Calculated properties

According to GGA-PBEsol, a (100)-oriented surface of MgTiO3 (P-1, #2) (t_film = 5.0 Å) has a surface energy σ of 0.74 J/m².

At the r2SCAN meta-GGA level, InAu2SnBi (C2/m, #12) shows a length of lattice vector a of 13.95 Å, a b lattice parameter of 4.454 Å, a unit-cell parameter c of 10.34 Å, a ρ of 10.97 g/cm3, an average nearest-neighbor distance of 2.823 Å and a cell angle beta (conventional cell) of 127.9 °.

According to HLE16, Sc2TiVO6 (R3, #146) (remark: not the ground state) has a maximum spin magnetic moment on a single atom of 2.654 Bohr magnetons.

According to GGA-PBEsol, a (100)-oriented surface of V7Si (I4/mmm, #139) (t_film = 10.5 Å) has an electron work function of 4.67 eV.